Task: estimate the PBEsol result for Zr6FeNi (Fmmm, orthorhombic).
Answer: density of states within about 0.4 eV of the Fermi level 1.065 states/eV per atom, spin polarisation near the Fermi level -2.66 % and largest spin moment on one atom 0.494 μB

Task: estimate the r²SCAN+rVV10+SOC result for a neutral Pt-on-Mg antisite in MgTiPtPd (F-43m) (32-atom cell).
Answer: density of states within about 0.4 eV of the Fermi level 0.697 states/eV per atom

Q: What does r2SCAN give for hafnium incorporated on the zirconium sublattice (Hf_Zr) in YZr2Pt9 (P4/mmm, tetragonal) (1 of 4 replaced)?
A: The density of states within about 0.4 eV of the Fermi level is 0.346 states/eV per atom.

Task: estimate the PBEsol result for a neutral palladium vacancy defect (Vac_Pd) (site 1 of 3) in Ba2MgPd4Sb3 (P-4m2, tetragonal) (40-atom supercell).
Answer: density of states within about 0.4 eV of the Fermi level 0.474 states/eV per atom

Q: What does r²SCAN+SOC give for GeSi3C (R-3m, rhombohedral)?
A: The density of states within about 0.4 eV of the Fermi level is 0.053 states/eV per atom.

Task: estimate the TASK result for Ru7Ge2Si5 (P4/mmm, tetragonal).
Answer: density of states within about 0.4 eV of the Fermi level 0.163 states/eV per atom

Q: What does PBEsol give for Bi substituting for Co in Heusler Co2MnGa (Fm-3m) (1 in 16)?
A: The density of states within about 0.4 eV of the Fermi level is 0.646 states/eV per atom, the spin polarisation near the Fermi level is 39.21 %, the net spin moment of the cell is 35.01 μB and the largest spin moment on one atom is 2.788 μB.

Q: What does PBEsol give for CaPdGa2Si (C2, monoclinic)?
A: The density of states within about 0.4 eV of the Fermi level is 0.311 states/eV per atom, the shear modulus (Hill average) is 37.49 GPa, the Young's modulus (Hill average) is 98.66 GPa, the Poisson's ratio (Hill average) is 0.316, the longitudinal speed of sound in a polycrystal is 4.883 km/s and the transverse speed of sound in a polycrystal is 2.532 km/s.